Calculated properties

Task: estimate the HSE06 hybrid DFT result for an O vacancy (charge +1; the missing O was bonded to 2 In and 1 Zn; nearest metals In at 1.9 Å, In at 2.2 Å, Zn at 2.5 Å, Ga at 3.4 Å and Ga at 3.6 Å) in InGaZnO4 in the amorphous phase (remark: not checked against measurements; a learned potential made the glass).
Answer: energy relative to the average of the states with one more and one fewer electron (positive means this form is never stable) 0.87 eV